## m-hafnium oxide, V<sub>O</sub>-H<sub>i</sub> complex, O site surrounded by 3 Hf atoms averaging 2.08 Å away, m<sub>tot</sub>(q = +1) = 0 μB, m<sub>tot</sub>(q = 0) = 1 μB
HISS results
remark: one charge is never the lowest (negative U); such values missed their lab check
vertical electron photoionization energy of the defect in charge state 0: 1.58 eV

## the reaction HCOOH* → HCOO* + H* on Mo(110) precovered with 1.1 PhMe per nm², 1.75 nm² cell
RPBE//rev-vdW-DF2 results
remark: not checked against measurements
ΔE of reaction with adsorbates at infinite separation: -1.14 eV

## diamond cubic Si in Fd-3m, As on Si's site next to As on Si's site, net spin 1 μB at charge +1 and 0 μB at charge 0
DD-r2SCAN results
remark: it has rearranged away from the named sites; the pair isn't bound at some charges
ΔQ (+1/0): 7.67 amu^½ Å
largest single-atom relaxation between charge states +1 and 0: 0.83 angstrom

## Hf<sub>0.5</sub>Zr<sub>0.5</sub>O<sub>2</sub> (polar orthorhombic, No. 29) doped with La and P on 3.12% and 3.12% of the cation sites respectively, no applied stress, one SQS realization with cell contents Hf<sub>15</sub>Zr<sub>15</sub>LaPO<sub>64</sub>
DFT (LDA) results
remark: not checked against measurements
a lattice parameter: 5.215 angstrom
b-axis lattice parameter: 5.009 angstrom
cell parameter c: 5.051 angstrom

## non-crystalline In–Ga–Zn oxide with [In]:[Ga]:[Zn] = 1:4:1, O atom (bonded to 2 Ga and 1 Zn; 3.50 Å from the defect) at interstitial H (charge +1; as a hydroxyl; nearest metals Ga at 2.4 Å, Ga at 2.6 Å, In at 2.6 Å, Zn at 2.8 Å and In at 3.3 Å)
HSE06 on r2SCAN geometries results
remark: such values missed their lab check; a learned potential made the glass; includes a lasting rearrangement of the glass
¹⁷O C_Q: 3.22 MHz

## Lu2Ni2Al in Immm, (011) top surface, current in that plane and perpendicular to [100], single crystal with fully diffuse surfaces
r2SCAN + a Boltzmann size-effect model results
remark: not checked against measurements; its bulk resistivity comes from a calculation that missed its lab check
thin-film resistivity at 295 K and 5 nm thickness: 43.9 μΩ cm
thin-film resistivity at 295 K and 10 nm thickness: 36.0 μΩ cm
thin-film resistivity at 295 K and 20 nm thickness: 32.1 μΩ cm

## amorphous Ga-Zn-O with Ga:Zn = 5:1, O atom (bonded to 2 Ga and 1 Zn at 1.83 to 1.92 Å), non-defective cell, melt-quench realization 8
LAK on r2SCAN geometries results
remark: such values missed their lab check; a learned potential made the glass
¹⁷O C_Q: 5.09 MHz

## transition state 4 for hydrolytic Si-O bond scission in Si(OH)<sub>2</sub>F-OSiH<sub>3</sub>, a cluster model of SiO<sub>2</sub>, in water, 6 further explicit waters, in pure water, associative path; at this point: Si-O breaks
B3LYP-D4/C-PCM results
Si(central)–O(leaving) bond length: 2.187 angstrom
imag. freq. (abs. value): 108 cm-1

## Si<sub>3</sub>Ge (space group P-4m2) with substitutional P occupying 0.521% of the Si sublattice (1.9×10²⁰ atoms/cm³), ordered alloy, periodic charge-neutral dopants, site bordering 4 Si, lattice of the undoped alloy from r2SCAN, site point group -42m, no spin-orbit coupling
DFT (r2SCAN) results
remark: the same calculation in HSE06 missed its lab check; another form is close in energy, and other methods may prefer it
optical effective mass of the undoped host in the rigid-band approximation at the same electron concentration: 0.450 m_0
rigid-band unscreened plasma energy of the pristine host at equal electron density: 0.759 eV

## Si-doped Σ5 (310)[001] symmetric tilt grain boundary in bcc W, interstitial, 6.3 solute atoms/nm²
PBEsol + Landauer transport results
remark: the same calculation in r2SCAN missed its lab check on pure metals' clean boundaries; the solute changed the boundary's structure; may not be converged
impurity-induced excess boundary resistance (resistance × area): 0.43 fΩ m²
specific resistance: 1.46 fΩ m²
mean reflection coefficient for electrons: 58.1 %
Landauer G/A: 0.3987 ×10¹⁵ S/m²

## hexafluoroacetylacetone (enol) adsorbed on bare TiN(111), ending in Ti, non-dissociative adsorption, θ = 1.08 nm⁻²
rev-vdW-DF2 results
remark: the same calculation in r2SCAN+rVV10 missed its lab check; may include a change of the slab's magnetic state; at best metastable, as a reacted form is lower in r2SCAN+rVV10
adsorbate binding energy E<sub>b</sub> (more negative = stronger binding): -5.07 eV

## tantalum carbide in Fm-3m, free-standing 2.9 nm thick (100) film, 13-monolayer film, J ∥ [001], 300 K
PBEsol on rescaled r2SCAN geometries results
remark: not checked against measurements
ballistic conductance divided by width (G<sub>b</sub>/W): 34.0 G₀/nm
area-specific ballistic conductance G<sub>bal</sub>/A: 0.913 ×10¹⁵ S/m²
ballistic conductance per area normalized to the bulk value: 0.961
(σ/τ)/(σ/τ)_bulk at equal constant τ: 0.874